Calculated properties

L12-ordered Pt₃Co, molybdenum substituting for platinum (MoPt), 1 in 24 by DFT (PBEsol) -> D(E) averaged from about 0.4 eV below to about 0.4 eV above EF 1.250 states/eV per atom, spin polarization ratio near the Fermi energy -44.02 %, net magnetic moment of the simulation cell (spin only) 18.53 μB, maximum spin magnetic moment on a single atom 1.839 μB